Calculated properties

Crystal & Symmetry & Method & γ$_{surf}$ [J/m2] \\
\hline
AgSbTe(210) surface & Pnma, no. 62 & r²SCAN & 0.32 \\
TaCuF$_{6}$(11$\bar{2}$6) surface & R$\bar{3}$, no. 148 & r2SCAN+rVV10 & 0.30 \\
ReW$_{7}$Zr$_{24}$N$_{48}$(021) surface & Cm, no. 8 & r²SCAN & 0.98 \\
Pb$_{3}$As$_{2}$(01$\bar{1}$8) surface & R$\bar{3}$m, no. 166 & r2SCAN+rVV10 & 0.45 \\